Crystal & Symmetry & Case & Functional & Remark & Result \\
\hline
TiCo$_{2}$Ge & Fm-3m & - & MACE-MPA-0 (machine-learned potential) & - & min. optical phonon freq. at Γ (imag. as negative) 185.4 cm⁻¹ \\
Mo3WO12 & P1 & -3% biaxial strain in the (001) plane & GGA-PBEsol & - & min. optical phonon freq. at Γ (imag. as negative) 61.32 cm⁻¹; average electronic part of the relative permittivity 6.380; direction-averaged n(0) 2.526 \\
rock-salt tantalum carbide & Fm-3m & -1.5% uniaxial strain along [111] & GGA-PBEsol & - & min. optical phonon freq. at Γ (imag. as negative) 565.6 cm⁻¹ \\
vanadium ditelluride & P-3m1 & +3.6% shear strain between [1-100] and [0001] & LDA & doubtful & min. optical phonon freq. at Γ (imag. as negative) 109.3 cm⁻¹ \\